Calculated properties

one Rh atom on free-standing monolayer 1H-MoSe2 with a vacancy of one Mo and all its six Se neighbours, where it lands; r²SCAN+rVV10; atoms-in-molecules (AIM) charge on Rh -0.12 e; local magnetic moment on the Rh atom from Hirshfeld partitioning 0.60 μ_B; spin moment of the whole cell (N↑ − N↓) 3 μ_B; nearest-neighbor Rh–Se distance 2.38 Å; nearest-neighbor Rh–Mo distance 2.48 Å
free pair of neutral vanadium and rhodium atoms, lowest electronic state found, unrestricted calculation; scalar-relativistic r²SCAN; 2M_S at R = 0.6 Å 4; 2M_S at R = 0.7 Å 2; 2M_S at R = 0.8 Å 2; 2M_S at R = 0.9 Å 2; 2M_S at R = 1 Å 2; 2M_S at R = 1.1 Å 2
wurtzite cadmium sulfide (space group P6_3mc), substitutional cobalt impurity at the cadmium site (CoCd), dopant-favourable growth limit, (Δμ_Co, Δμ_Cd) = (0, -0.55) eV with respect to the elements; r²SCAN+rVV10 with HSE06 band edges (remark: not checked against measurements); defect formation energy of the +1 charge state for EF at the valence band edge 0.04 eV; defect formation energy of the 0 charge state for EF at the valence band edge 0.26 eV; defect formation energy of the -1 charge state for EF at the valence band edge 2.84 eV; formation energy for EF in the middle of the band gap 0.26 eV
free pair of neutral calcium and chromium atoms, classical trajectories on the repulsive branch of the lowest potential curve found, at the stated c.m. energy; scalar-relativistic PBE0 (remark: not checked against measurements); momentum-transport cross section for collisions at 100 eV 3.15 Å²; momentum-transport cross section for collisions at 300 eV 1.84 Å²; momentum-transport cross section for collisions at 1000 eV 0.967 Å²; momentum-transport cross section for collisions at 3000 eV 0.457 Å²